Simulation summary

## Sr + Tl system (two neutral atoms in free space), lowest-energy state found, with respect to the isolated atoms
scalar-relativistic CCSD(T) results
remark: not checked against measurements; lacks spin-orbit coupling, which matters here
interatomic potential at 1.1 Å: 180.2 eV
interatomic potential at 1.2 Å: 120.6 eV
interatomic potential at 1.3 Å: 82.46 eV
interatomic potential at 1.4 Å: 57.34 eV
interatomic potential at 1.5 Å: 40.35 eV
interatomic potential at 1.6 Å: 28.67 eV

## Zn + Ge system (two neutral atoms in free space), lowest-energy state found, with respect to the isolated atoms
scalar-relativistic PBE0 results
remark: not checked against measurements
interatomic potential at 1.2 Å: 39.48 eV
interatomic potential at 1.3 Å: 25.13 eV
interatomic potential at 1.4 Å: 16.03 eV
interatomic potential at 1.5 Å: 10.12 eV
interatomic potential at 1.6 Å: 6.218 eV
interatomic potential at 1.8 Å: 1.912 eV

## an isolated pair of neutral Be and Os atoms, lowest electronic state found, relative to the separate atoms
scalar-relativistic ωB97M-V results
remark: not checked against measurements
interatomic potential at 0.15 Å: 8885.5 eV
interatomic potential at 0.2 Å: 4894.2 eV
interatomic potential at 0.25 Å: 2980.5 eV
interatomic potential at 0.3 Å: 1950.3 eV
interatomic potential at 0.35 Å: 1329.4 eV
interatomic potential at 0.4 Å: 928.4 eV

## C + V system (two neutral atoms in free space), lowest-energy state found, with respect to the isolated atoms
scalar-relativistic r²SCAN results
remark: not checked against measurements
interatomic potential at 0.1 Å: 10055.9 eV
interatomic potential at 0.125 Å: 7048.4 eV
interatomic potential at 0.15 Å: 5182.6 eV
interatomic potential at 0.2 Å: 3029.1 eV
interatomic potential at 0.25 Å: 1887.6 eV
interatomic potential at 0.3 Å: 1241.0 eV

## Be + Au system (two neutral atoms in free space), lowest-energy state found, with respect to the isolated atoms
scalar-relativistic MP2 results
remark: not checked against measurements
interatomic potential at 0.15 Å: 9143.1 eV
interatomic potential at 0.2 Å: 5055.4 eV
interatomic potential at 0.25 Å: 3108.8 eV
interatomic potential at 0.3 Å: 2049.7 eV
interatomic potential at 0.35 Å: 1401.0 eV
interatomic potential at 0.4 Å: 980.9 eV

## an isolated pair of neutral N and Ta atoms, lowest electronic state found, relative to the separate atoms
scalar-relativistic PBE0 results
remark: not checked against measurements
interatomic potential at 0.5 Å: 761.0 eV
interatomic potential at 0.6 Å: 418.7 eV
interatomic potential at 0.7 Å: 234.9 eV

## Cl + Sr system (two neutral atoms in free space), lowest-energy state found, with respect to the isolated atoms
scalar-relativistic MP2 results
remark: not checked against measurements
interatomic potential at 2.2 Å: -3.253 eV

## an isolated pair of neutral H and Mg atoms, lowest electronic state found, relative to the separate atoms
scalar-relativistic CCSD(T) results
remark: not checked against measurements
interatomic potential at 1.2 Å: 1.041 eV
interatomic potential at 1.3 Å: -0.006 eV
interatomic potential at 1.4 Å: -0.670 eV

## K + Zn system (two neutral atoms in free space), lowest-energy state found, with respect to the isolated atoms
scalar-relativistic MP2 results
remark: not checked against measurements
interatomic potential at 3 Å: 0.197 eV
interatomic potential at 3.25 Å: 0.069 eV

## H + C system (two neutral atoms in free space), lowest-energy state found, with respect to the isolated atoms
scalar-relativistic ωB97M-V results
remark: not checked against measurements
interatomic potential at 0.6 Å: 9.268 eV
interatomic potential at 0.7 Å: 2.710 eV
interatomic potential at 0.8 Å: -0.797 eV
interatomic potential at 0.9 Å: -2.588 eV

## Ca + Se system (two neutral atoms in free space), lowest-energy state found, with respect to the isolated atoms
scalar-relativistic CCSD(T) results
remark: not checked against measurements
interatomic potential at 0.4 Å: 2420.1 eV
interatomic potential at 0.45 Å: 1732.8 eV
interatomic potential at 0.5 Å: 1243.9 eV
interatomic potential at 0.6 Å: 694.6 eV
interatomic potential at 0.7 Å: 426.4 eV
interatomic potential at 0.8 Å: 276.8 eV

## an isolated pair of neutral Lu and Au atoms, lowest electronic state found, relative to the separate atoms
scalar-relativistic ωB97M-V results
remark: not checked against measurements
interatomic potential at 1 Å: 291.2 eV
interatomic potential at 1.1 Å: 179.8 eV
interatomic potential at 1.2 Å: 112.9 eV
interatomic potential at 1.3 Å: 71.66 eV
interatomic potential at 1.4 Å: 45.58 eV
interatomic potential at 1.5 Å: 28.83 eV